{"formula": "trigonal Pd2Si", "sg": "P31m", "case": "Co replacing Si (Co(Si)) (site 2 of 2), 1 in 9", "xc": "PBEsol", "lattice constant a [Å]": 6.544, "lattice constant c [Å]": 3.367, "mean distance from the doped site to its 9 nearest neighbours [Å]": 2.596, "change in volume per atom [%]": 0.025}
{"formula": "monoclinic AgTeO3", "sg": "P21/m", "case": "Cd replacing Ag (Cd(Ag)) (6-fold site), 1 in 8", "xc": "HSE06", "remark": "doubtful: it includes the strain energy of another functional's geometry", "substitution energy [eV]": -0.25}
{"formula": "Ag3TaSSe3", "sg": "R3m", "xc": "HSE06", "theoretical widest gap near the Fermi level [eV]": 2.433, "theoretical gap between filled and empty levels [eV]": 2.433}
{"formula": "kotulskite (PdTe)", "sg": "P63/mmc", "case": "(10-10) face, 14.4 Å film", "xc": "r2SCAN+rVV10", "work function [eV]": 4.97}
{"formula": "orthorhombic TaMoB(001) surface", "sg": "Cmcm", "case": "6.3 Å film", "xc": "BEEF-vdW", "work function [eV]": 4.11}
{"formula": "monoclinic MgLa2Y", "sg": "C2/m", "xc": "MACE-MPA-0 (machine-learned potential)", "lowest optical phonon at the zone centre (negative if imaginary) [cm⁻¹]": 58.17}
{"formula": "orthorhombic K2FeC4O4", "sg": "Fddd", "case": "neutral C self-interstitial (C(i)), 44-atom cell", "xc": "DD-r2SCANH", "theoretical widest gap near the Fermi level [eV]": 4.584, "theoretical gap between filled and empty levels [eV]": 4.584}
{"formula": "L10 AuCu", "case": "Mo replacing Cu (Mo(Cu)), 1 in 16", "xc": "vdW-DF2", "remark": "doubtful: it includes the strain energy of another functional's geometry", "substitution energy [eV]": 1.54}
{"formula": "TiAl2", "sg": "I41/amd", "case": "Ag substituting for Al (next to 8 Al and 4 Ti), 1 in 16", "xc": "PBEsol", "substitution energy [eV]": 0.44}
{"formula": "phi-AgIn2", "sg": "I4/mcm", "case": "Sc replacing Ag (Sc(Ag)), 1 in 8", "xc": "HSE06", "substitution energy [eV]": -0.35}
{"formula": "tetragonal CaMg2ZnN", "sg": "P4/mmm", "xc": "PET-MAD-S 1.6 (machine-learned potential)", "remark": "doubtful: the cell and its end members may not have kept one structure", "energy of mixing from Ca3ZnN and Mg3ZnN in the Pm-3m structure [meV/atom]": -2.272}
{"formula": "monoclinic HAlSeO5", "sg": "C2/c", "xc": "PBEsol", "volume [Å³/atom]": 10.5}
{"formula": "orthorhombic SrAu2SiSe4(010) surface", "sg": "I222", "case": "11.6 Å film", "xc": "HISS", "electron affinity [eV]": 3.58}
{"formula": "tetragonal HfTaAu(100) surface", "sg": "P4/nmm", "case": "5.1 Å film", "xc": "r2SCAN", "mean distance to the nearest neighbour [Å]": 2.779, "distance between the film's outermost nuclei [Å]": 3.448, "shortest distance between two atoms [Å]": 2.730}
{"formula": "orthorhombic VSnO4", "sg": "Cmmm", "xc": "vdW-DF2", "net moment [μB/atom]": 0.17}
{"formula": "tetragonal FeCo4Al3(110) surface", "sg": "P4/mmm", "case": "6.0 Å film", "xc": "PET-OMat-S (machine-learned potential)", "surface energy [J/m2]": 2.16}
{"formula": "tetragonal Nb9Pd26Ge", "sg": "I4/mmm", "xc": "HISS", "density of states within about 0.4 eV of the Fermi level [states/eV per atom]": 0.345}
{"formula": "monoclinic MgZn3S2Te2", "sg": "Pm", "xc": "TASK", "remark": "doubtful", "hole mass (harmonic mean over directions) [m_e]": 0.456}
{"formula": "tetragonal Y2PdGa(110) surface", "sg": "P4/mmm", "case": "12.4 Å film", "xc": "HISS", "work function [eV]": 3.42}
{"formula": "orthorhombic Li2GeS3", "sg": "Imm2", "xc": "PBEsol", "hole mass (harmonic mean over directions) [m_e]": 1.038}
{"formula": "hexagonal ordered InSe0.5S0.5", "sg": "P63mc", "xc": "rVV10", "bulk modulus [GPa]": 30}
{"formula": "CrRh5", "sg": "P-62m", "case": "(10-10) surface, 8.0 Å film", "xc": "r2SCAN+rVV10", "work function [eV]": 4.54}
{"formula": "KN3", "sg": "R-3m", "case": "(11-20) surface, 4.1 Å film", "xc": "HSE06", "electron affinity [eV]": 0.95}
{"formula": "T2-Ta5B2Si", "sg": "I4/mcm", "xc": "PBEsol", "density of states within about 0.4 eV of the Fermi level [states/eV per atom]": 0.342}
{"formula": "Mg6Y2Zr", "sg": "P6/mmm", "xc": "HSE06", "density of states within about 0.2 eV of the Fermi level [states/eV per atom]": 0.726}
{"formula": "orthorhombic Fe5Co6Si(001) surface", "sg": "Immm", "case": "11.8 Å film", "xc": "PBEsol", "work function [eV]": 5.06}
{"formula": "Ruddlesden-Popper Ba2ZrO4", "case": "Pt replacing Zr (Pt(Zr)), 1 in 5", "xc": "HSE06", "theoretical widest gap near the Fermi level [eV]": 4.326, "theoretical gap between filled and empty levels [eV]": 4.326}
{"formula": "monoclinic Rb3Tl3Cl2Br4", "sg": "Cm", "xc": "HSE06", "mean distance from Tl to its 6 nearest neighbours [Å]": 3.365, "mean distance from Rb to its 6 nearest neighbours [Å]": 3.404}
{"formula": "monoclinic HfV2O6", "sg": "C2/m", "case": "Fe replacing vanadium (Fe(V)), 1 in 6", "xc": "PBEsol+DMFT", "largest lasting moment of a d shell in the paramagnet [μB]": 4.641, "largest instantaneous moment of a d shell [μB]": 4.678}
{"formula": "Ti4InC2P", "sg": "P-6m2", "xc": "PBEsol", "bulk modulus [GPa]": 160}
{"formula": "monoclinic Zn6SeTe5", "sg": "Pm", "case": "neutral vacant Zn site (Va(Zn)) (site 1 of 6), 24-atom cell, from the pure elements", "xc": "PBEsol", "defect formation energy [eV]": 2.27}
{"formula": "CsCl-type RuSi", "sg": "Pm-3m", "case": "Li replacing Si (Li(Si)), 1 in 16", "xc": "r2SCAN+rVV10", "density of states within about 0.4 eV of the Fermi level [states/eV per atom]": 0.185}